La2PtCdGe2 in P-6m2, #187 | PBEsol | V/N: 23.6 Å^3/atom